DFT results

monoclinic ZrO2 (P21/c), S on O's site, site 4e at 0.43 0.17 0.66, in the growth that favours it most | r²SCAN with HSE06 band edges (remark: further charges may be stable) | formation energy with Fermi level at valence band top (charge -2) 12.36 eV
Bi2SSe2 (No. 166) | r²SCAN+rVV10 | layer electron affinity 5.00 eV | layer thickness between outermost nuclei 6.82 Å | layer strain when freed -0.3 % | layer spacing in the crystal 9.66 Å | shortest contact between layers 3.71 Å
CsCl-type RhY (100) surface, half a plane of Y termination above Rh | r²SCAN | surface energy 1.81 J/m²
ErH3O3 (10-11) surface (No. 176), half a plane of H termination above O, half a plane of H and O, from the bulk band edges | HSE (remark: 4f levels left out) | ionization potential 6.04 eV
AsSiTa (No. 129) | r²SCAN | states at Fermi level with spin-orbit coupling 0.23 per eV per atom
monoclinic double perovskite CoO6Sr2W (010) surface, O termination above O, from the bulk band edges | HSE | ionization potential 6.47 eV
zinc-blende GaP (F-43m), Te on P's site next to Te on P's site | r²SCAN (remark: the host may rearrange around Te_P–Te_P(0)) | transition level above valence band (+2/0) 1.63 eV
chalcopyrite-type GeP2Zn, point defect P_Zn | HSE | transition level above valence band (+3/+2) 0.20 eV | transition level below conduction band (+3/+2) 1.69 eV | transition level above valence band (+2/+1) 0.49 eV | transition level below conduction band (+2/+1) 1.40 eV | transition level above valence band (+1/0) 1.22 eV | transition level below conduction band (+1/0) 0.67 eV
FO3TaZn (No. 2), point defect Co_Zn | r²SCAN with HSE06 band edges (remark: further charges may be stable) | transition level above valence band (+3/+2) 0.59 eV | transition level below conduction band (+3/+2) 5.38 eV | transition level above valence band (+2/+1) 0.75 eV | transition level below conduction band (+2/+1) 5.22 eV | transition level above valence band (+1/0) 2.24 eV | transition level below conduction band (+1/0) 3.74 eV
Ba2VN3 (Cmce), (021) surface, ending in Ba over N, Ba, N, V, N and BaN2 | r²SCAN | empty surface states below conduction bottom 0.40 eV | tensile surface stress averaged over directions 1.2 N/m
Cs3PmPr2S6 (No. 12), point defect V_Cs, Wyckoff position 4g (0, 0.33, 0), chemical potential limit giving the lowest defect formation energy | r²SCAN+rVV10 with HSE06 band edges (remark: further charges may be stable) | formation energy with Fermi level in mid gap 0.53 eV
CuNaS3Zr (No. 63), point defect H_i | r²SCAN with HSE06 band edges | unpaired electrons (charge +1) 0.00 | unpaired electrons (charge 0) 1 | unpaired electrons (charge -1) 0.00